First-principles data

Compound, Symmetry, Method, Shortest interatomic contact [Å]
As2BaO8V, No. 12, r²SCAN, 1.659
Al4Co3Ni2Ru3, No. 10, PBEsol, 2.431
SbSc5Se5, No. 12, r²SCAN, 2.684
AgInTe3Zn, No. 8, HSE06, 2.627
AlAs2Ga2N, No. 8, r²SCAN, 1.878
AuAsO3, C2/m, r²SCAN, 1.805
CuAl2Se3I, Cm, r²SCAN, 2.391
Ag4Cu, C2/c, r²SCAN, 2.676
As6La5Y, No. 12, r²SCAN, 3.007
Ge4HfTi, No. 12, PBEsol, 2.745
Pt5Ta, No. 12, r²SCAN, 2.725
CsMgTe2Tl, No. 12, PBEsol, 2.813